Simulation summary

Task: estimate the r2SCAN+rVV10 result for Nb6Si5 (space group No. 15).
Answer: density of states within about 0.4 eV of the Fermi level 0.493 states/eV per atom

Task: estimate the r2SCAN result for Tl substituting for Sn (next to 2 Ge, 1 Si and 1 Sn) in Sn3Ge3Si2 (space group Pm) (1 in 12).
Answer: density of states within about 0.4 eV of the Fermi level 0.136 states/eV per atom

Q: What does rVV10 give for VTe2 (space group No. 187)?
A: The density of states within about 0.4 eV of the Fermi level is 0.616 states/eV per atom, the spin polarisation near the Fermi level is -11.87 % and the largest spin moment on one atom is 1.012 μB.

Task: estimate the GAM result for Br substituting for Se in Cu2HgSnSeTe3 (space group Cm) (1 in 4).
Answer: density of states within about 0.4 eV of the Fermi level 0.159 states/eV per atom

Task: estimate the SCAN result for Se substituting for B in Pt3B (space group P6322) (1 in 6).
Answer: density of states within about 0.4 eV of the Fermi level 0.496 states/eV per atom

Q: What does HISS give for a gallium-on-boron substitution (Ga_B) in Ta2CrB2 (space group No. 127) (substitution level 1/12)?
A: The density of states within about 0.4 eV of the Fermi level is 0.161 states/eV per atom.

Task: estimate the r2SCAN+SOC result for MgZnLa2Sn2 (space group No. 71).
Answer: density of states within about 0.4 eV of the Fermi level 0.461 states/eV per atom and energy of mixing from MgLaSn and ZnLaSn in the I4/mmm structure -0.194 meV/atom

Q: What does HSE06 give for a neutral missing tantalum atom (v_Ta) (site 2 of 2) in HfTa3C4 (space group No. 139) (cell size N_atoms = 32)?
A: The density of states within about 0.4 eV of the Fermi level is 0.193 states/eV per atom.